Computed values

With r²SCAN, we obtain for ordered Zr₀.₅Ti₀.₅As (P-6m2) a bare Drude plasma energy of 2.49 eV, a minimum Drude plasma frequency over polarization directions of 1.90 eV, a lowest plasmon energy of 18.80 eV, a localised surface plasmon Q factor (−ε_1/ε_2) for 633 nm light of 0.02, a fraction of incident sunlight absorbed by an opaque specimen of 47 % and a light transmittance τ_v of a 10 nm layer of 33 %.